Computed values

Lu3Bi2O5Cl5 (space group P21/m) / PBE0 / net moment: 0.00 μB/atom
RaSrWO5 (space group Pnma) / HSE06 / calculated band gap: 4.16 eV
BeB12N2 (space group R-3m) / r2SCAN+rVV10 / density: 2.57 g/cm³ / energy above competing phases: -74 meV/atom / cohesive energy: 6.44 eV/atom
UHf3C4 (space group Cmmm), (021) surface / r2SCAN / work function: 3.10 eV
(100) Cr2VBO6 surface (space group Pna21) / r2SCAN / surface energy: 1.64 J/m2
Ti3WC4 (space group C2/m) / r2SCAN / shear modulus: 221 GPa / Young's modulus: 531 GPa
La2O2Te (lanthanum oxytelluride) (space group I4/mmm) / HSE06 / calculated band gap: 2.82 eV
W2Ru5SiB2 (space group P4/mbm) / r2SCAN / energy of formation: -0.40 eV/atom
double perovskite Sr2AlTaO6 (space group Fm-3m) / PBEsol / net moment: 0.00 μB/atom
ZnSiN2 (zinc silicon nitride) (space group P-4m2), (112)-oriented surface / r2SCAN / surface energy: 2.04 J/m2
ZrNbSi3Se (space group Cmcm) / r2SCAN / net moment: 0.00 μB/atom
Ga3Sb2As (space group Cmc21) / r2SCAN+rVV10 / volume: 26.4 Å³/atom
PdTi3Sn12O32 (space group Fmmm) / r2SCANh / energy of formation: -2.03 eV/atom
Na4Fe3Ge3O12Cl (space group P-43n) / r2SCAN+U+rVV10 / density: 3.03 g/cm³ / energy above competing phases: 58 meV/atom
LiZnSnSbO6 (space group R3) / r2SCAN+rVV10 / Young's modulus: 242 GPa
PbS2 (lead(IV) sulfide) (space group I4/mcm), (112)-oriented surface / r2SCAN / surface energy: 0.26 J/m2
Y3AgCu2Se6 (space group P31m) / r2SCAN / energy of formation: -1.41 eV/atom
W2NiRu (space group I4/mmm) / r2SCAN / calculated band gap: 0.00 eV
Cd4Al6O13 (space group I-43m) / r2SCAN / net moment: 0.00 μB/atom
RaSnO3 (space group Pm-3m) / HSE06 / calculated band gap: 2.04 eV
CaCu2O2 (space group I41/amd) / r2SCAN / energy of formation: -1.54 eV/atom
RhP2O6 (space group C2/c) / r2SCAN / shear modulus: 31 GPa / Young's modulus: 76 GPa
V4Au2C3 (space group R-3m) / r2SCAN / shear modulus: 85 GPa / Young's modulus: 226 GPa
LiY6Mg22 (space group R3m), hydrogen in an interstitial position (H_i) / r2SCAN / binding energy of one added H atom: 0.86 eV / volume that one added H atom takes up: 0.2 Å³ / change of the cell's net moment with one H atom added: 0.00 μB